Simulation summary

| Compound | System | Functional | V–O(ligand) distance (mean) [Å] | Mean bond length ⟨V–O_oxo⟩ [Å] | Mean bond length ⟨V–OH⟩ [Å] | Number of H-bonds donated by the solute to the outer waters | Number of solute–outer water hydrogen bonds with the solute as acceptor |
|---|---|---|---|---|---|---|---|
| [VO₂(H₃SiO₄)(OH)]⁻ in aqueous solution | tetrahedral, singlet, ligand bound by 1 O, protonated at O ×3; ligand, in any protonation state: silicate | B3LYP-D4/C-PCM with 12 explicit outer waters | 1.810 | 1.639 | 1.795 | 4 | 8 |